Simulation summary

1. interstitial H near the interface of pseudomorphic Al0.5Ga0.5N on GaN(0001), 5.1 Å into the GaN from interface 2, the N face, (000-1), of GaN against Al0.5Ga0.5N, bonded to 1 N at charge +1, bonded to 3 Ga at charge -1: HISS (remark: one site in one model; its depth differs with its charge; the same calculation in HSE06 missed its lab check) defect transition level (+1/-1) above EV of GaN 3.40 eV
2. interstitial H near the interface of HfO2 on GaN(0001), 2.5 Å into the GaN from interface 1, the Ga face, (0001), of GaN against HfO2, bonded to 1 N at charge +1, bonded to 3 Ga at charge -1: HISS (remark: one site in one model; a metastable level in HSE06; the same calculation in HSE06 missed its lab check) defect transition level (0/-1) above EV of GaN 2.34 eV
3. near-interface O_i at the GaN(0001)/Al2O3 interface, 0.0 Å into the GaN from interface 2, the N face, (000-1), of GaN against Al2O3, bonded to 3 Ga at charge +2, bonded to 3 Al at charge -2: HSE06 (remark: one site in one model; a metastable level; not converged with the cell's size; this method missed its lab check) defect transition level (0/-1) above EV of GaN 2.42 eV, depth of the (0/-1) level below the GaN conduction band minimum 0.79 eV, ε(0/-1) − E_VBM, a-Al2O3 3.87 eV, conduction band minimum of amorphous Al2O3 minus the (0/-1) charge transition level 1.57 eV
4. Ga vacancy near the interface of a SiO2 layer on a GaN(1-100) substrate, 3.4 Å into the GaN from interface 2, at a site bonded to 4 N: HISS (remark: one site in one model; the defect moves or rebonds away from this site; not converged with the cell's size; the same calculation in HSE06 missed its lab check) defect transition level (+4/+3) above EV of GaN 0.54 eV
5. Ga dangling bond with N_3 back-bonding and an added F, near the Si3N4/GaN interface on the polar faces, 0.6 Å into the GaN from interface 1, the Ga face, (0001), of GaN against Si3N4: HISS (remark: one site in one model; a metastable level in HSE06; a lower structure may be missing; the passivant also bonds to other atoms; involves a charge at which the stack's own anions bond to each other; the carrier is trapped on other atoms nearby; the same calculation in HSE06 missed its lab check) defect transition level (+2/+1) above EV of GaN 1.00 eV
6. Ga vacancy near the pseudomorphic Al0.25Ga0.75N/GaN(0001) interface, 3.6 Å into the GaN from interface 1, the Ga face, (0001), of GaN against Al0.25Ga0.75N, at a site bonded to 4 N: HISS (remark: one site in one model; the defect moves or rebonds away from this site; includes a wider rearrangement of the stack; the same calculation in HSE06 missed its lab check) defect transition level (+4/+3) above EV of GaN 0.35 eV
7. an O vacancy near the interface of Al2SiO5 on GaN(0001), 3.0 Å into the amorphous Al2SiO5 from interface 1, the Ga face, (0001), of GaN against Al2SiO5, at a site bonded to 1 Al + 1 Si: TASK (remark: one site in one model; includes a wider rearrangement of the stack; not converged with the cell's size; a lower structure may be missing; the same calculation in HSE06 missed its lab check) defect transition level (+2/0) above EV of GaN 1.86 eV